Computed values

## the gas-phase dissociative electron attachment e⁻ + GaH2(PH3) → GaH(PH3)⁻ + H
CCSD(T)//ωB97X-D3(BJ) results
remark: not checked against measurements
thermodynamic threshold (T = 0 K): 1.75 eV

## the gas-phase dissociative electron attachment e⁻ + TiCpBr → TiBr⁻ + Cp
r2SCAN-D4//ωB97X-D3(BJ) results
remark: not checked against measurements
thermodynamic threshold (T = 0 K): 3.52 eV

## gas-phase dissociative ionization e⁻ + Mo(CO)3(PMe3) → Mo(CO)2(PMe3) + CO⁺ + 2 e⁻
PBE0-D3(BJ)//ωB97X-D3(BJ) results
remark: not checked against measurements
thermodynamic threshold (T = 0 K): 16.02 eV

## electron-impact fragmentation of MnBr(CO) gas into the anion MnBr⁻ and the cation CO⁺
PBE0-D3(BJ)//ωB97X-D3(BJ) results
remark: not checked against measurements
thermodynamic threshold (T = 0 K): 13.44 eV

## electron-impact fragmentation of SOCl2 gas into the cation SCl2⁺ and the atomic anion O⁻
CCSD(T)//ωB97X-D3(BJ) results
remark: not checked against measurements
thermodynamic threshold (T = 0 K): 12.41 eV

## dissociative electron attachment to gas-phase WO2(OH) forming OH⁻ and WO2
CCSD(T)//ωB97X-D3(BJ) results
remark: not checked against measurements
thermodynamic threshold (T = 0 K): 3.44 eV

## gas-phase ion-pair formation e⁻ + SiH(OMe)3 → Si(OMe)3⁺ + H⁻ + e⁻
r2SCAN-D4//ωB97X-D3(BJ) results
remark: not checked against measurements
thermodynamic threshold (T = 0 K): 9.43 eV

## gas-phase dissociative electron attachment e⁻ + tBuCl → CH3CCl(CH2)CH3⁻ (as loosely held pieces) + H, parent molecule: tert-butyl chloride
CCSD(T)//ωB97X-D3(BJ) results
remark: not checked against measurements
thermodynamic threshold (T = 0 K): 1.22 eV

## gas-phase dissociative ionization e⁻ + Ir(PMe3) → Ir + PMe3⁺ + 2 e⁻
PBE0-D3(BJ)//ωB97X-D3(BJ) results
remark: not checked against measurements; includes a large, rough spin-orbit shift
thermodynamic threshold (T = 0 K): 10.30 eV

## gas-phase dissociative ionization e⁻ + ZrCl3(dmp) → ZrCl3⁺ + dmp + 2 e⁻, dmp: 3-dimethylaminopropyl
B2GP-PLYP-D3(BJ)//ωB97X-D3(BJ) results
remark: not checked against measurements
thermodynamic threshold (T = 0 K): 11.73 eV

## gas-phase dissociative ionization e⁻ + In(C5Me5)Me2 → InMe2 + C5Me5⁺ + 2 e⁻
B2GP-PLYP-D3(BJ)//ωB97X-D3(BJ) results
remark: not checked against measurements
thermodynamic threshold (T = 0 K): 9.19 eV

## the gas-phase dissociative electron attachment e⁻ + GeBrI2 → GeI2 + Br⁻
ωB97M-V//ωB97X-D3(BJ) results
remark: not checked against measurements
thermodynamic threshold (T = 0 K): -1.66 eV

## gas-phase dissociative ionization e⁻ + MeOCH2CH2OMe → CH3OCH2CH2O + CH3⁺ + 2 e⁻, parent molecule: 1,2-dimethoxyethane
PBE0-D3(BJ)//ωB97X-D3(BJ) results
thermodynamic threshold (T = 0 K): 13.32 eV

## gas-phase dissociative electron attachment e⁻ + RuCpCl → RuCl + Cp⁻
r2SCAN-D4//ωB97X-D3(BJ) results
remark: not checked against measurements
thermodynamic threshold (T = 0 K): 2.76 eV

## gas-phase dissociative electron attachment e⁻ + InH(NEt2) → InH⁻ + NEt2
B2GP-PLYP-D3(BJ)//ωB97X-D3(BJ) results
remark: not checked against measurements
thermodynamic threshold (T = 0 K): 0.88 eV

## gas-phase dissociative electron attachment e⁻ + HfCpMe3 → HfMe3⁻ + Cp
ωB97M-V//ωB97X-D3(BJ) results
remark: not checked against measurements
thermodynamic threshold (T = 0 K): 4.38 eV